DFT results

- trigonal Al5InPAs5 (P3m1): DFT-HSE06 calculated width of the largest electronic gap close to E_F 1.746 eV, calculated electronic gap between occupied and empty levels 1.746 eV
- rhombohedral intermetallic Co2ZnSn4 (R-3m), neutral zinc antisite on the tin site (Zn_Sn) (9-fold site), 28 atoms per supercell: DFT-PBEsol DOS near E_F (about ±0.4 eV) 0.614 states/eV per atom
- rhombohedral Sc2GeTe (R3m), substitutional antimony impurity at the tellurium site (Sb_Te), 1 out of 7: DFT (LDA) DOS near E_F (about ±0.4 eV) 0.441 states/eV per atom
- rhombohedral intermetallic Y2Ir3Zn (R-3m), neutral iridium antisite on the yttrium site (Ir_Y), 24-atom cell, μ_i = μ_i(pure element): MACE-MPA-0 (machine-learned potential) E_form 2.48 eV
- tetragonal Hf2La2O5Se2 (I4/mmm), (101)-oriented surface, 12.0-Å-thick slab: r²SCAN+rVV10 E_surf 1.14 J/m^2
- cubic intermetallic HfCo5 (F-43m), substitutional nickel impurity at the cobalt site (Ni_Co) (16-fold site), 1 out of 20: PBEsol+DMFT largest screened d-shell local moment in the paramagnetic phase 1.417 μB, maximum short-time (τ = 0) d-shell moment 1.789 μB
- intermetallic Co5Ni2, slab cut parallel to the (001) plane, ≈11-Å-thick layer, film plane {210} in the underlying cubic frame, outermost Co exchanged for Cu: HISS (remark: doubtful: the run may have ended in a false, metastable or unconverged electronic or spin state) DOS near E_F (about ±0.2 eV) 0.181 states/eV per atom, spin polarisation near the Fermi level 15.24 %, maximum local spin moment 2.251 μB
- orthorhombic Li8O2BrCl3 (Amm2): RPA@r²SCAN formation energy -2.02 eV atom⁻¹
- PtPd3Ni4Si8 (Pm): DFT-r2SCAN DOS near E_F (about ±0.4 eV) 0.255 states/eV per atom
- orthorhombic Zn4MgSe4Te (Imm2), (010)-oriented surface, 6.1-Å-thick slab: HSE12 calculated minimum direct band gap 2.742 eV
- trigonal intermetallic MgSc2Pd3 (P-3m1), (10-10)-oriented surface, 11.9-Å-thick slab: DFT-r2SCAN E_surf 1.40 J/m^2
- tetragonal intermetallic Ca3Y (P4/nmm), (001)-oriented surface, 21.5-Å-thick slab: DFT-HSE06 calculated band gap 0.00 eV